DFT results

formula  space group  case  functional  result
Nb₃V₂N₅  I4/mmm  -0.5% (001) biaxial strain  DFT (PBEsol)  density of states within about 0.2 eV of the Fermi level 0.664 states/eV per atom; spin polarisation near the Fermi level 19.41 %; largest spin moment on one atom 0.727 μB; energy relative to the unstrained cell 1.116 meV/atom; mean in-plane stress, positive in tension -3.444 GPa
ordered Hf₀.₅Zr₀.₅SiO₄  I-4m2  +3% uniaxial strain parallel to [001]  DFT (PBE)  calculated smallest direct gap 5.014 eV